Simulation summary

Ni₃CdO₄ [Pm-3n, no. 223] by DFT (r2SCAN) -> density 7.33 g/cm³, energy above competing phases 145 meV/atom, cohesive energy 4.34 eV/atom
Pb₃TeI₄ [P-3m1, no. 164] by r2SCAN+rVV10 -> volume 40 Å³ per atom
ammonium chloride [P-43m, no. 215] by DFT (r2SCAN) -> density 1.58 g/cm³, cohesive energy 3.24 eV/atom [experiment: NH4Cl (sal ammoniac, Pm-3m): density = 1.527 g/cm³; NH4Cl (solid, Pm-3m): cohesive energy = 1779.4 kJ/mol (enthalpy of atomisation at 298 K)]
BaLiBr₃ [Pnma, no. 62] by HSEsol -> volume 28 Å³ per atom
Cs2Au3In [Pmma] by DFT (PBE) -> energy of formation -0.3 eV per atom
Ba2VH6 [Fm-3m] by DFT (r2SCAN) -> energy of formation -0.6 eV per atom
RbNaIrO4 [P-1] by DFT (r2SCAN) -> density 5.36 g/cm³, energy above competing phases -8 meV/atom, cohesive energy 4.19 eV/atom
Ag₅AsO₄ [I-4, no. 82] by DFT (r2SCAN) -> energy of formation -0.5 eV per atom
InMg₃Ba [I4mm, no. 107] by DFT (r2SCAN) -> energy of formation -0.2 eV per atom
sodium germanate [Cmc2₁, no. 36] by an optimally tuned hybrid with spin-orbit coupling -> calculated band gap 6.8 eV
AgSrSb [P6₃/mmc, no. 194] by r2SCAN+rVV10 -> net moment 0.0 μB per atom
Rh₂FeMn [Fm-3m, no. 225] by DFT (r2SCAN) -> volume 14 Å³ per atom